DFT results

crystal  space group  system  method  result
LaAs  Fm-3m  on the lattice of LaSb  PBE+D4  computed bandgap energy 0.00 eV
NaLaZr2O6  Pmma  under biaxial strain of +3.6% in the (010) plane, other dimensions fixed  r²SCAN  strain energy 37.43 meV per atom; average in-plane stress (tensile positive) 11.60 GPa